Simulation summary

r2SCAN with HSE06 band edges gives Sn on a SiGe(110) substrate an electron barrier of 0.797 eV and a hole barrier of 0.238 eV.
r2SCAN+rVV10 with HSE06 band edges gives the WN(0001) (P-6m2)/Ba2ZrS4(001) (I4/mmm) contact (remark: this method failed a lab check: a barrier's change between two metals on one substrate) an electron barrier of -1.37 eV and a hole barrier of 2.74 eV.
r2SCAN+rVV10 with HSE06 band edges predicts that P-6m2 WN(10-10) on I-4 InPS4(100) (remark: this method failed a lab check: a barrier's change between two metals on one substrate) has an electron barrier of 1.23 eV and a hole barrier of 2.24 eV.
r2SCAN+rVV10 with HSE06 band edges predicts that Fm-3m Al(100) on Fddd RuAl2(001) (remark: this method failed a lab check: a barrier's change between two metals on one substrate) has an electron barrier of 0.530 eV and a hole barrier of 0.0636 eV.